InGaZnO4 in P2/m, Re on Ga's site, with its cations ordered, net spin 2 μB at charge +2 and 3 μB at charge +1 by HSE06 (remark: such values missed their lab check) => E<sub>rel</sub> (q = +2, from the q = +1 geometry) 1.45 eV, Huang–Rhys factor in charge state +2, starting from the geometry of charge state +1 49, effective vibrational quantum ħΩ at charge +2 along the generalized coordinate Q between charge states +2 and +1 26 meV, effective vibrational quantum ħΩ at charge +1 along the generalized coordinate Q between charge states +2 and +1 27 meV, emission linewidth at 0 K for hole capture by the +1 charge state 0.51 eV
low quartz (SiO<sub>2</sub>), vacant O site, N↑ − N↓ equivalent to 0 μB at q = +2 and 1 μB at q = +1 by DD-r2SCAN (remark: one charge is never the lowest (negative U); such values missed their lab check) => E<sub>rel</sub> (q = +2, from the q = +1 geometry) 2.43 eV, E<sub>rel</sub> (q = +1, from the q = +2 geometry) 3.05 eV
m-HfO<sub>2</sub>, Ta-on-Hf substitution, N↑ − N↓ equivalent to 1 μB at q = 0 and 2 μB at q = -1 by r2SCAN (remark: from an extrapolated curve; such values missed their lab check) => E<sub>rel</sub> (q = -1, from the q = 0 geometry) 0.61 eV, Huang–Rhys factor in charge state -1, starting from the geometry of charge state 0 12
diamond cubic Si, substitutional Cl dopant by r2SCAN with HSE06 band edges (remark: unreliable, as a larger cell changes the relaxation energy greatly) => Franck-Condon shift d<sub>FC</sub> for capture of a hole by a center of charge 0 0.22 eV, average phonon energy for hole capture in charge state 0 30 meV
β-Si3N4 in P63/m, Re on Si's site, net spin 0 μB at charge -1 and 1 μB at charge -2, in a metastable form at charge -1 by DD-r2SCAN (remark: one charge is never the lowest (negative U); such values missed their lab check) => E<sub>rel</sub> (q = -1, from the q = -2 geometry) 0.92 eV, Huang–Rhys factor in charge state -1, starting from the geometry of charge state -2 23, effective vibrational quantum ħΩ at charge -1 along the generalized coordinate Q between charge states -1 and -2 34 meV, E<sub>rel</sub> (q = -2, from the q = -1 geometry) 0.88 eV, Huang–Rhys factor in charge state -2, starting from the geometry of charge state -1 23, effective vibrational quantum ħΩ at charge -2 along the generalized coordinate Q between charge states -1 and -2 32 meV
4H-SiC in P63mc, interstitial N, net spin 1 μB at charge 0 and 0 μB at charge -1, in a metastable form at charge -1 by HSE06 (remark: such values missed their lab check) => E<sub>rel</sub> (q = 0, from the q = -1 geometry) 1.03 eV, Huang–Rhys factor in charge state 0, starting from the geometry of charge state -1 23, effective vibrational quantum ħΩ at charge 0 along the generalized coordinate Q between charge states 0 and -1 43 meV, E<sub>rel</sub> (q = -1, from the q = 0 geometry) 0.72 eV, Huang–Rhys factor in charge state -1, starting from the geometry of charge state 0 13, effective vibrational quantum ħΩ at charge -1 along the generalized coordinate Q between charge states 0 and -1 52 meV
wurtzite GaN in No. 186, Os-on-Ga substitution, N↑ − N↓ equivalent to 2 μB at q = +3 and 1 μB at q = +2 by HISS (remark: such values missed their lab check) => E<sub>rel</sub> (q = +3, from the q = +2 geometry) 0.63 eV, Huang–Rhys factor in charge state +3, starting from the geometry of charge state +2 15, effective vibrational quantum ħΩ at charge +3 along the generalized coordinate Q between charge states +3 and +2 36 meV, E<sub>rel</sub> (q = +2, from the q = +3 geometry) 0.62 eV, Huang–Rhys factor in charge state +2, starting from the geometry of charge state +3 15, effective vibrational quantum ħΩ at charge +2 along the generalized coordinate Q between charge states +3 and +2 36 meV
alpha-Al<sub>2</sub>O<sub>3</sub> in No. 167, Ir interstitial defect, N↑ − N↓ equivalent to 0 μB at q = -1 and 1 μB at q = -2 by HISS (remark: the same atoms are lower as another defect; from an extrapolated curve; such values missed their lab check) => E<sub>rel</sub> (q = -2, from the q = -1 geometry) 2.92 eV
zinc-blende GaP in F-43m, Au on Ga's site, net spin 1 μB at charge -1 and 0 μB at charge -2 by HSE06 (remark: such values missed their lab check) => E<sub>rel</sub> (q = -1, from the q = -2 geometry) 0.15 eV, Huang–Rhys factor in charge state -1, starting from the geometry of charge state -2 8.4, effective vibrational quantum ħΩ at charge -1 along the generalized coordinate Q between charge states -1 and -2 16 meV, E<sub>rel</sub> (q = -2, from the q = -1 geometry) 0.15 eV, Huang–Rhys factor in charge state -2, starting from the geometry of charge state -1 8.4, effective vibrational quantum ħΩ at charge -2 along the generalized coordinate Q between charge states -1 and -2 16 meV